Computed values

Task: estimate the DFT-r2SCAN result for CaO4SV2 (space group P-1, no. 2).
Answer: density 3.63 g/cm^3 and E_coh 5.76 eV per atom

Task: estimate the DFT-r2SCAN result for LiCrGeO4 (space group Imma).
Answer: density 4.70 g/cm^3, formation energy with respect to competing phases -30 meV/atom and E_coh 5.10 eV per atom
In experiments on LiCrGeO4 (spinel, Fd-3m), the density is 4.72 g/cm³ (X-ray density).

Task: estimate the DFT-r2SCAN result for Fe2MnS4 (space group Pmn21, no. 31).
Answer: cell volume per atom 21.3 A^3/atom

Q: What does r2SCANh give for Ra2HgWO6 (space group I4/m)?
A: The net spin moment is 0.00 μ_B/atom.

Task: estimate the DFT-HSE06 result for BiF6NaSr (space group P3, no. 143).
Answer: computed minimum direct energy gap 6.97 eV

Task: estimate the DFT-r2SCAN result for Al2Na2O9Ti3 (space group P-3m1, no. 164) (non-spin-polarized).
Answer: enthalpy of formation -2.97 eV per atom

Task: estimate the DFT-r2SCAN result for AgLaOSe (space group P4/nmm, no. 129).
Answer: electronic part of the relative permittivity at the r²SCAN level 6.73

Q: What does r2SCAN+U give for NiO7Sr3Ta (space group Cmcm, no. 63)?
A: The cell volume per atom is 13.1 A^3/atom.

Q: What does diffusion Monte Carlo on cohesion (with LDA's fixed nodes, against r2SCAN+rVV10) give for alpha-TeO2 (space group P41212)?
A: The diffusion Monte Carlo correction to the cohesive energy is -0.33 eV per atom.

Q: What does DFT-r2SCAN give for Cu6Fe2SnS8 (space group P-4m2)?
A: The computed VBM–CBM gap is 0.27 eV.

Q: What does r2SCAN+U give for DyFe4La3O12 (space group Pm, no. 6) (remark: 4f moments left out)?
A: The net spin moment is 0.00 μ_B/atom.

Q: What does DFT-PBE give for CuF6Pb (space group P-1, no. 2)?
A: The max. atomic moment is 0.75 μ_B, the magnetization is 0.09 T, the absolute DOS spin polarization at EF is 100 % and the lowest energy among non-FM spin configurations, referenced to FM is 8 meV per magnetic atom.